Computed values

We ran r2SCAN ΔSCF on r2SCAN+rVV10 geometries on a Co atom (in C10H10Co2O4; bonded to 5 C and Co) of reacted dicobalt hexacarbonyl tert-butylacetylene (split into C10H10Co2O4 (on Ir), CO (on Ir and O) and CO2 (with O from the slab, with no bond to the surface)) on p(2×2)-O/Ir(111) (0.25 ML, fcc hollow) (coverage 0.98 per nm²) (remark: not checked against measurements; other products may be lower; less sure for a transition metal in a compound) and found that its initial-state part of the Co 2p3/2 shift (relative to Co bonded to 5 C and Co in gaseous CCTBA, after adding the adsorbate-free surface's work function) is 0.20 eV.